Calculated properties

According to r2SCAN+rVV10, the reaction O-H* + HfCpCl3 → O-HfCl3* + CpH (HfCpCl3 = trichloro(cyclopentadienyl)hafnium) at a full inhibitor layer of bis(dimethylamino)dimethylsilane (bound by SiMe2(NMe2)2 + H* → SiC4H12N* + C2H7N; 2.1 per nm²) on amorphous SiO2 with 4.1 OH/nm² (1.45 nm² cell) (remark: not checked against measurements; an unconfirmed saddle; one patch of a glass that a learned potential made; the slab has a lower form) has a transition-state energy relative to the separated reactants of 1.27 eV, an Ea from the adsorbed state of 2.03 eV and a change in transition-state energy on inhibition, inhibited minus uninhibited, most favourable site on each surface of 1.29 eV.
According to PBE0-D3(BJ), the gas-phase reaction ScCp2(CF3) → ScCp2 + CF3 (remark: not checked against measurements) has a bond dissociation enthalpy (BDE) at 298 K of 297.9 kJ mol⁻¹ and a ΔS of reaction at T = 298 K and p = 1 bar of 187 J/(mol K).
At the transition-state theory on rev-vdW-DF2//r2SCAN+rVV10 (no better than guessing on published processes) level, the initial uptake of HfCl4 after the inhibitor (dimethylamino)trimethylsilane (100 Pa; a layer with a one-molecule gap in each cell wherever it stays) on pristine Cu(111) compared to a-TiO2 with a surface OH density of 4.1 per nm² (precursor at 10 Pa) (remark: this method missed its lab check on sticking probabilities; first steps on ideal surfaces, not a film's selectivity; one patch of a glass that a learned potential made; the limits are for a further step that takes 1 s or no time; this approach missed its lab check on selectivity) shows a lower bound on the base-10 logarithm of the uptake rate on Cu(111) relative to TiO2 at 150 °C of -8.8, a lower bound on the base-10 logarithm of the uptake rate on Cu(111) relative to TiO2 at 250 °C of -9.9, a lower bound on the base-10 logarithm of the uptake rate on Cu(111) relative to TiO2 at 350 °C of -10.2, an upper bound for the uptake rate on Cu(111) relative to that on TiO2, as log10, at 150 °C of 0.0, an upper bound for the uptake rate on Cu(111) relative to that on TiO2, as log10, at 250 °C of 0.3 and an upper bound for the uptake rate on Cu(111) relative to that on TiO2, as log10, at 350 °C of 0.8.
At the DFT (r2SCAN) level, SrCu4As2 (R-3m) (r2SCAN structure) shows a specific Sharvin conductance, (0001) plane of 0.197 ×10¹⁵ S/m², a specific Sharvin conductance, (10-10) plane of 0.246 ×10¹⁵ S/m², a specific Sharvin conductance, (11-20) plane of 0.239 ×10¹⁵ S/m² and a specific Sharvin conductance, (10-11) plane of 0.250 ×10¹⁵ S/m².
According to ωB97X-D3(BJ), gaseous Me2S⁺ (doublet, cation of: dimethyl sulfide) has a ZPE correction of 2.038 eV.
At the HSE06 on r2SCAN geometries level, an O atom (bonded to 1 In and 3 Zn; 2.60 Å from the defect) at interstitial H (charge -1; as H on metal; nearest metals Zn at 1.7 Å, Ga at 1.7 Å, Zn at 2.3 Å, Zn at 2.7 Å and Ga at 3.1 Å) in non-crystalline In–Ga–Zn oxide with [In]:[Ga]:[Zn] = 4:1:1 (remark: such values missed their lab check; a learned potential made the glass; usually not the lowest form at this charge) shows a C_Q(¹⁷O) of 2.25 MHz.
At the scalar-relativistic LDA level, the sulfur–ruthenium neutral-atom pair in isolation (lowest electronic state found, relative to the separate atoms) (remark: not checked against measurements) shows an interaction energy at a separation of 1.2 Å of 33.75 eV, an interaction energy at a separation of 1.3 Å of 18.25 eV, an interaction energy at a separation of 1.4 Å of 8.587 eV, an interaction energy at a separation of 1.5 Å of 2.559 eV, an interaction energy at a separation of 1.6 Å of -1.120 eV and an interaction energy at a separation of 1.8 Å of -4.520 eV.
At the DFT (r2SCAN) level, an O atom (bonded to 3 In and 1 Zn; 3.96 Å from the defect) at an O vacancy holding one H (charge +1; as H on metal; the missing O was bonded to 1 In and 3 Zn; nearest metals Zn at 2.0 Å, Zn at 2.1 Å, Zn at 2.4 Å, In at 2.5 Å and In at 3.0 Å) in non-crystalline In–Ga–Zn oxide with [In]:[Ga]:[Zn] = 3:1:1 (remark: not checked against measurements; a learned potential made the glass; without the cell's charged background, about 0.2 eV higher per unit of positive charge; with the core hole its sign may differ) shows an initial-state O 1s binding energy relative to the average for oxygen in the defect-free film of 0.28 eV and an O 1s BE shift (initial state only, same atom, defective minus pristine) of 0.07 eV.
According to PBEsol + Boltzmann transport with electron-phonon scattering, hcp Os has a phonon-limited electrical resistivity along a at 295 K of 7.81 uOhm cm, a ρc(295 K), phonon-limited of 5.31 uOhm cm, a phonon-limited resistivity 3/Tr(σ) at 295 K of 6.75 uOhm cm and a λ_mfp at 295 K, from ρλ/ρe-ph of 8.18 nm.
At the r2SCAN+rVV10 level, m-phase HfO2 (P21/c) containing lanthanum at 12.5% and tantalum at 12.5% of all cations (stress-free, one quasi-random Hf24La4Ta4O64 cell) shows an average QTAIM atomic charge of La of 2.13 e, an average QTAIM atomic charge of Hf of 2.72 e, an average QTAIM atomic charge of Ta of 3.02 e and an average QTAIM atomic charge of O of -1.34 e.
According to HSE06 on r2SCAN geometries, an O atom (bonded to 3 Ga; 3.22 Å from the defect) at an O vacancy holding one H (charge -1; as H on metal; the missing O was bonded to 3 Ga; nearest metals Ga at 1.6 Å, Ga at 1.9 Å, Ga at 2.4 Å, Ga at 3.2 Å and Ga at 3.5 Å) in amorphous Ga2O3 (remark: such values missed their lab check; a learned potential made the glass; metals trap two of the electrons, and in HSE06 such forms are almost never as stable as charge +1) has a C_Q(¹⁷O) of 3.22 MHz.
At the r2SCAN+rVV10//rev-vdW-DF2 level, CHCCCH adsorbed on the Mo (321) facet (remark: the same calculation in rev-vdW-DF2 missed its lab check on binding energies) shows a harmonic ΔG_ads at 200 °C, 10 Pa of -4.85 eV, a harmonic ΔG_ads at 300 °C, 10 Pa of -4.56 eV and a harmonic ΔG_ads at 400 °C, 10 Pa of -4.28 eV.
At the ωB97M-V//ωB97X-D3(BJ) level, the gas-phase dissociation AlH2(OtBu) → AlH(OtBu) + H (remark: not checked against measurements) shows a D_0 of 3.65 eV.
According to DD-RSH-CAM, H in an interstitial position in rutile SnO2 has a d_min(H–O), q = +1 of 0.96 Å.
According to HSE06 on r2SCAN geometries, a Zn atom (bonded to 4 O at 1.96 to 2.10 Å) in non-crystalline In–Ga–Zn oxide with [In]:[Ga]:[Zn] = 5:1:6 (defect-free, quenched sample 4) (remark: such values missed their lab check; a learned potential made the glass) has a QCC C_Q for Zn-67 of 17.2 MHz.
At the r2SCAN+rVV10//rev-vdW-DF2 level, adsorbed SiIOCH3 on Si-terminated TaSi2(10-12) (remark: the same calculation in rev-vdW-DF2 missed its lab check; a pose with a barely broken bond is lower; some starts fell apart, so it may be short-lived) shows a formation energy against CH4(g), H2O(g), SiH4(g), HI(g) and H2(g) of -1.28 eV.
According to PBE0-D3(BJ), gaseous WCl has a magnitude of the dipole moment of 3.14 D, a HOMO level of -5.95 eV, a calculated ε_LUMO − ε_HOMO of 3.39 eV, an E_ZPE of 2.3 kJ mol⁻¹, a S°(298 K) of 266 J/(mol K) and a harmonic frequency of the mode with the highest IR intensity of 382 cm^-1.
According to ωB97X-D3(BJ), the transition state of the gas-phase abstraction Ni(acac)2 + Cl → Ni(CH3C(O)CHC(CH2)O)(acac) + HCl (quartet path; acac: acetylacetonate) has a C···H separation in the bond undergoing cleavage of 1.30 Å, an order of the breaking carbon-hydrogen bond from Mayer analysis of 0.51, an incipient Cl–H bond distance of 1.53 Å and a Mayer bond order (MBO) of the Cl–H bond being formed of 0.52.
At the B2GP-PLYP-D3(BJ)//ωB97X-D3(BJ) level, the gas-phase dissociative ionization e⁻ + In(CH2tBu)Cl2 → In(CH2tBu)Cl⁺ + Cl + 2 e⁻ (remark: not checked against measurements) shows a thermochemical onset at 0 K of 10.41 eV.
According to LAK on r2SCAN geometries, an In atom (bonded to 5 O at 2.05 to 2.20 Å) in non-crystalline InGaZnO4 formed by cooling at 270 kelvin per picosecond (defect-free, quenched sample 4) (remark: such values missed their lab check, which had only other elements; a learned potential made the glass) has a ¹¹⁵In C_Q of 270 MHz.
At the TASK on r2SCAN geometries level, Ge (Fd-3m) with Te on 1.56% of the Ge sites (6.8×10²⁰ cm⁻³) (periodic array of neutral dopants, at the undoped r2SCAN lattice, no spin-orbit coupling, conduction band edge taken at L) (remark: not checked against measurements; the sampled k-points may miss some valleys) shows an εF − εc for the undoped host with a jellium background at matched electron concentration of 0.559 eV.
At the CCSD(T)//ωB97X-D3(BJ) level, the gas-phase ligand exchange Co(CH2CHCH2)(CO)3 + SiH2Cl2 → CoH(CO)3 + SiHCl2CH2CHCH2 (remark: not checked against measurements; a large T1 diagnostic) shows a heat of reaction ΔH at 298 K of 85.7 kJ mol⁻¹.
According to ωB97M-V//ωB97X-D3(BJ), gaseous Pd(allyl)(OH) (name: (allyl)(hydroxo)palladium) has a C-centred 2p character of the orbital holding the additional electron in the structurally relaxed anion of 50 %, a Pd-centred 4d character of the orbital holding the additional electron in the structurally relaxed anion of 37 %, an O-centred 2p character of the orbital holding the additional electron in the structurally relaxed anion of 8 % and a r.m.s. radius of the attached electron's orbital in the geometry-optimised anion of 2.0 Å.
At the RPBE on r2SCAN geometries level, Al diffusing by the vacancy mechanism in ZrN (Fm-3m) (on N's site, paired with a vacancy of N) (remark: not checked against measurements; activation energies built on it missed their lab check) shows a migration energy for three-dimensional diffusion of 2.43 eV and a highest saddle-point energy for solute jumps, relative to the most stable solute–vacancy pair of 2.43 eV.